First-principles data

[GGA-PBEsol] Al2 Mn1 Pd1 Pt2 Ti2 (space group P-4m2): density of states within about 0.4 eV of the Fermi level = 0.545 states/eV per atom
[r2SCAN meta-GGA] Ba2 O5 Ti2 (space group P4/mmm), hafnium-for-titanium substitution, 1 of 8 replaced: density of states within about 0.4 eV of the Fermi level = 0.357 states/eV per atom
[GGA-PBEsol] Hf2CuAgGe4 (space group P-4m2): volume = 16.6 Å³/atom
[r2SCAN+rVV10] Sc3NiGa3Ge2 (space group P31m): density of states within about 0.4 eV of the Fermi level = 0.455 states/eV per atom
[GGA-PBEsol] AlVO4 (space group Cmcm), (110) surface, 4.5 Å film: surface energy = 0.63 J/m2
[HSE06 hybrid DFT] Cl6 Cs2 K1 V1 (space group Fm-3m): largest spin moment on one atom = 1.872 μB
[r2SCAN meta-GGA] Pb1 S2 Sn1 (space group P-3m1), (10-10) slab, 8.3 Å thick film (remark: doubtful: the cells may differ in a second way, such as a distortion that only some of them made, so their differences needn't come from the stated change): theoretical smallest direct gap = 0.634 eV
[r2SCAN+D3(BJ)] HfSeHBr (space group R3m), sheet, 2 layers (remark: doubtful): ionization energy = 6.40 eV
[HSE06 hybrid DFT] EuZnCuGa2 (space group I212121): net magnetic moment = 1.42 μB/atom
[r2SCAN meta-GGA] Au1 Fr1 Se1 (space group Cmcm): lattice constant a = 7.407 Å, lattice constant b = 8.820 Å, lattice constant c = 7.108 Å
[r2SCAN meta-GGA] Al1 In5 P4 Sb2 (space group Pmm2), neutral phosphorus monovacancy (site 1 of 3), 24 atoms/cell: mean outward shift of the defect site's first shell of neighbours = -0.269 Å, largest shift of a host atom = 0.860 Å
[DFT-LDA] Ag2 S5 Sr2 Zr1 (space group C2/m), (010) slab, 3.9 Å thick film: electron affinity = 3.30 eV
[MS-B86bl] Ca1 Ga2 La2 Ni4 (space group C2/m), (001) slab, 8.0 Å thick film: work function = 2.31 eV
[GGA-PBEsol] Hf2Te3 (space group R-3), P substituting for Te, 1 in 18: substitution energy = -0.28 eV
[r2SCAN+D3(BJ)-ATM] I1 La1 Tl1, neutral iodine antisite on the thallium site in a sheet, 24-atom simulation cell, with respect to the elemental phases (remark: doubtful: it includes the strain energy of another functional's geometry): formation energy = 0.62 eV
[GGA-PBEsol] HgGeSe (space group P21/m), (100) surface, 11.8 Å film: surface energy = 0.30 J/m2
[HSE06 hybrid DFT] Au4 Ca1 Sc1 (space group P4/mmm), lithium-for-gold substitution (next to 5 Au, 4 Ca and 1 Sc), 1 of 16 replaced: substitution energy = 0.36 eV
[GGA-PBEsol] Au1 Cu1 V1 (space group Ama2): mean distance from Cu to its 10 nearest neighbours = 2.682 Å
[PET-MAD-S 1.6 (machine-learned potential)] Ca5Ag2Al (space group Fmmm), neutral Al vacancy, 32-atom cell, from the pure elements: formation energy = 1.03 eV
[GGA-PBEsol] K2PdZnCdCl8 (space group Cm): volume = 25.1 Å³/atom
[HSE06 hybrid DFT] Ga2 O6 Sr3 (space group I4/mmm), (101) slab, 7.6 Å thick film: ionization energy = 5.87 eV
[HISS] Be2 Zr1 (space group P6/mmm), (10-11) slab, 9.2 Å thick film: density of states within about 0.2 eV of the Fermi level = 0.443 states/eV per atom
[HSE06 hybrid DFT] ordered Hf0.5Zr0.5N (space group Pmmn), (100) slab, 14.1 Å thick film (remark: doubtful: it includes the strain energy of another functional's geometry): surface energy = 2.61 J/m2
[HSE06 hybrid DFT] Al2 As4 Ga3 Sb1 (space group Cm), neutral gallium monovacancy (site 2 of 3), 30-atom simulation cell, with respect to the elemental phases (remark: doubtful: it includes the strain energy of another functional's geometry): formation energy = 4.28 eV